- hydrogenated amorphous silicon carbonitride (SiCN:H) with 21% H (modelled as Si46N32C26H28), one HCl molecule, at one cell's lowest site, centred 2.45 Å from the nearest atom of the undisturbed glass, closest contact H to N 1.73 Å: PBE0-D3(BJ) on r2SCAN+rVV10 geometries (remark: not checked against measurements; the glass is a bond-switching model; bonds of the glass change; for the intact gas, which may also react with the glass; counted from a lower form of the glass) E_sol (vs. free gas, < 0 if bound) -0.59 eV
- Y dissolved interstitially in a-SiCN:H with 39% H, defect charge +2, EF at mid-gap, mean over cells (lowest-energy site in each): HSE06 on r2SCAN geometries (remark: not checked against measurements; the glass is a bond-switching model; charge or spin leaves the guest in some cells; the glass settled further in some cells) formation energy with μ_Y set to the energy of an isolated Y atom -2.63 eV
- Ir_i in amorphous Cu50Zr50, atom relaxed after insertion at the largest voids, unweighted mean over sites: RPBE on r2SCAN geometries (remark: not checked against measurements; a learned potential made the glass) dissolution energy relative to bulk Ir -1.29 eV
- low-density a-SiO2, one CO molecule, energetically preferred site in one glass model, centered 3.31 Å from the nearest atom of the unperturbed network, closest approach C–O at 3.21 Å: rev-vdW-DF2 on r2SCAN+rVV10 geometries (remark: not checked against measurements; the glass is a bond-switching model) E_sol (vs. free gas, < 0 if bound) -0.30 eV
- extra Na atom in organosilicate glass (SiCOH) with one methyl group to three Si, defect charge +1, EF at mid-gap, mean over cells (lowest-energy site in each): HSE06 on r2SCAN geometries (remark: not checked against measurements; the glass is a bond-switching model) formation energy with μ_Na set to the energy of an isolated Na atom -2.62 eV
- titanium diboride (P6/mmm, no. 191), W-on-Ti substitution (W_Ti): PBEsol on r2SCAN geometries (remark: not checked against measurements; may not be converged with the cell's size) E_sol(W), μ_W = E_bulk(W), μ_Ti = E_bulk(Ti) 2.01 eV
- vitreous Ga2O3, one He atom, energetically preferred site in one glass model, centered 2.43 Å from the nearest atom of the unperturbed network, closest approach He–O at 2.50 Å: PBE0-D3(BJ) on r2SCAN+rVV10 geometries (remark: not checked against measurements; a learned potential made the glass) E_sol (vs. free gas, < 0 if bound) 0.11 eV
- vitreous ZrSiO4, one He atom, energetically preferred site in one glass model, centered 2.53 Å from the nearest atom of the unperturbed network, closest approach He–O at 2.56 Å: r2SCAN+rVV10 (remark: not checked against measurements; a learned potential made the glass) E_sol (vs. free gas, < 0 if bound) 0.03 eV, vibrational zero-point contribution to the solution energy E_sol 0.04 eV
- titanium disilicide (Cmcm, no. 63), oxygen trapped by the silicon vacancy, lowest-energy Si site, O coordinated by 1 Si and 2 Ti, vacancy formation energy included, O referenced to O2 gas and Si to the pure element: r2SCAN+rVV10 on rescaled r2SCAN geometries (remark: not checked against measurements) solution energy without ZPE correction -1.17 eV, ΔE_sol (with r2SCAN ZPE correction) -1.15 eV
- Cu_i in amorphous MgSiO3, defect charge +2, EF at mid-gap, mean over cells (lowest-energy site in each): DD-PBE0 on r2SCAN geometries (remark: not checked against measurements; a learned potential made the glass; the glass settled further in some cells) formation energy with μ_Cu set to the energy of an isolated Cu atom -1.73 eV
- Ti2AlC (P63/mmc), interstitial H, most stable site, H next to 1 Al and 3 Ti, H taken from H2 gas: r²SCAN (remark: not checked against measurements) solution energy without ZPE correction -0.31 eV, dissolution energy including zero-point vibrational energy -0.20 eV
- K_i in amorphous In2O3, defect charge +1, EF at mid-gap, mean over cells (lowest-energy site in each): r²SCAN (remark: not checked against measurements; a learned potential made the glass) dissolution energy relative to bulk K -1.59 eV, formation energy with μ_K set to the energy of an isolated K atom -2.43 eV
- Sb_i in amorphous SiO2, defect charge +1, EF at mid-gap, mean over cells (lowest-energy site in each): DD-PBE0 on r2SCAN geometries (remark: not checked against measurements; a learned potential made the glass) formation energy with μ_Sb set to the energy of an isolated Sb atom 0.16 eV
- interstitial Ru atom in a-SiC:H with 42% H, defect charge +1, EF at mid-gap, mean over cells (lowest-energy site in each): HSE06 on r2SCAN geometries (remark: not checked against measurements; the glass is a bond-switching model) formation energy with μ_Ru set to the energy of an isolated Ru atom -3.10 eV
- non-crystalline SiC hydrogenated to 42 at.% H (cell formula Si40C44H60), one Kr atom, energetically preferred site in one glass model, centered 1.64 Å from the nearest atom of the unperturbed network, closest approach Kr–H at 2.37 Å: r2SCAN+rVV10 (remark: not checked against measurements; the glass is a bond-switching model) E_sol (vs. free gas, < 0 if bound) 0.65 eV, vibrational zero-point contribution to the solution energy E_sol 0.02 eV
- added Al atom in organosilicate glass (SiCOH), methyl-to-silicon ratio 2:3, defect charge +2, EF at mid-gap, mean over cells (lowest-energy site in each): r2SCAN+rVV10 on r2SCAN geometries (remark: not checked against measurements; the glass is a bond-switching model) dissolution energy relative to bulk Al 3.32 eV, formation energy with μ_Al set to the energy of an isolated Al atom -0.42 eV
- titanium trialuminide (I4/mmm, no. 139), Hf-on-Al substitution (Hf_Al), most stable of the symmetry-inequivalent sites, chemical-potential limits from the pure elements or the onset of spontaneous vacancies, other compounds neglected: PBEsol on r2SCAN geometries (remark: not checked against measurements) Hf impurity formation energy in the Ti-rich limit, referenced to bulk Hf -0.03 eV, Hf impurity formation energy in the Al-rich limit, referenced to bulk Hf 0.51 eV
- Co_i in amorphous SiO2, defect charge +1, EF at mid-gap, mean over cells (lowest-energy site in each): DD-PBE0 on r2SCAN geometries (remark: not checked against measurements; a learned potential made the glass) formation energy with μ_Co set to the energy of an isolated Co atom -1.84 eV
- gold dialuminide (Fm-3m, no. 225), chlorine trapped by the gold vacancy, Cl neighboring 8 Al, incl. Au vacancy formation, μ_Cl from Cl2(g), μ_Au from pure Au: r²SCAN (remark: not checked against measurements) solution energy without ZPE correction 2.43 eV
- dinickel silicide (Pnma, no. 62), oxygen trapped by the silicon vacancy, O with 1 Si and 4 Ni neighbors, incl. Si vacancy formation, μ_O from H2O with H2 as product, μ_Si from pure Si: PBEsol on rescaled r2SCAN geometries (remark: not checked against measurements) solution energy without ZPE correction 4.38 eV, ΔE_sol (with r2SCAN ZPE correction) 4.17 eV
- elemental ruthenium (P6_3/mmc, no. 194), interstitial Cl (Cl_i), lowest-energy site, Cl referenced to HCl with H2 as by-product: PBEsol on rescaled r2SCAN geometries (remark: not checked against measurements; the small cell strains the interstitial, raising its energy) solution energy without ZPE correction 7.56 eV, ΔE_sol (with r2SCAN ZPE correction) 7.59 eV
- Mo_i in amorphous Al2O3, defect charge +1, EF at mid-gap, mean over cells (lowest-energy site in each): r2SCAN+rVV10 on r2SCAN geometries (remark: not checked against measurements; a learned potential made the glass; the glass settled further in some cells) dissolution energy relative to bulk Mo 3.58 eV, formation energy with μ_Mo set to the energy of an isolated Mo atom -2.41 eV
- amorphous Si:H at 10 at.% H concentration (cell composition H12Si108), one triplet O2 molecule, energetically preferred site in one glass model, centered 2.39 Å from the nearest atom of the unperturbed network, closest approach O–H at 2.43 Å: r2SCAN+rVV10 (remark: not checked against measurements; a learned potential made the glass; the search can miss sites where the gas takes an electron or reacts; for the intact gas, which may also react with the glass) E_sol (vs. free gas, < 0 if bound) -0.15 eV, vibrational zero-point contribution to the solution energy E_sol 0.02 eV
- a-C:H with a hydrogen content of 36 at.% (simulation cell C96H54), one triplet O2 molecule, energetically preferred site in one glass model, centered 2.88 Å from the nearest atom of the unperturbed network, closest approach O–H at 2.67 Å: r2SCAN+rVV10 (remark: not checked against measurements; the glass is a bond-switching model; the search can miss sites where the gas takes an electron or reacts; another electronic state may be lower) E_sol (vs. free gas, < 0 if bound) -0.36 eV, vibrational zero-point contribution to the solution energy E_sol 0.00 eV
- Al3 Ru2 (I4/mmm, no. 139), nitrogen trapped by the aluminum vacancy, lowest-energy Al site, N coordinated by 1 Al and 4 Ru, vacancy formation energy included, N referenced to N2 gas and Al to the pure element: PBEsol on rescaled r2SCAN geometries (remark: not checked against measurements) solution energy without ZPE correction 2.53 eV, ΔE_sol (with r2SCAN ZPE correction) 2.54 eV
- an extra La atom in amorphous LaAlO3, charge +2, Fermi level at mid-gap, mean over cells' lowest sites: DD-PBE0 on r2SCAN geometries (remark: not checked against measurements; a learned potential made the glass; charge or spin leaves the guest in some cells) formation energy with μ_La set to the energy of an isolated La atom -7.09 eV
- porous OSG low-k dielectric (SiCOH) with Si:CH3 = 3:2 (represented by Si27C18O45H54), one NH3 molecule, most favorable site in one cell, center to nearest glass atom 2.67 Å before insertion, shortest contact after insertion 2.64 Å for H–H: PBE0-D3(BJ) on r2SCAN+rVV10 geometries (remark: not checked against measurements; the glass is a bond-switching model) E_sol (vs. free gas, < 0 if bound) -0.33 eV
- Rh_i in amorphous Al2O3, net charge 0, mean of per-cell minimum-energy sites: r2SCAN+rVV10 on r2SCAN geometries (remark: not checked against measurements; a learned potential made the glass) dissolution energy relative to bulk Rh 3.13 eV, formation energy with μ_Rh set to the energy of an isolated Rh atom -2.66 eV
- TiAlN2 (I41/amd), Cu on Al's site, an ordered alloy: RPBE on r2SCAN geometries (remark: not checked against measurements) E_sol(Cu), μ_Cu = E_bulk(Cu), μ_Al = E_bulk(Al) 2.87 eV
- dititanium nitride (P4_2/mnm, no. 136), Mn-on-Ti substitution (Mn_Ti): r²SCAN (remark: not checked against measurements) E_sol(Mn), μ_Mn = E_bulk(Mn), μ_Ti = E_bulk(Ti) 1.73 eV
- an extra Ir atom in hydrogenated amorphous silicon carbonitride (SiCN:H) with 39% H, charge +3, Fermi level at mid-gap, mean over cells' lowest sites: DD-PBE0 on r2SCAN geometries (remark: not checked against measurements; the glass is a bond-switching model; the glass settled further in some cells) formation energy with μ_Ir set to the energy of an isolated Ir atom 0.08 eV
- Na_i in amorphous TiO2, defect charge +1, EF at mid-gap, mean over cells (lowest-energy site in each): r²SCAN (remark: not checked against measurements; a learned potential made the glass) dissolution energy relative to bulk Na -3.38 eV, formation energy with μ_Na set to the energy of an isolated Na atom -4.46 eV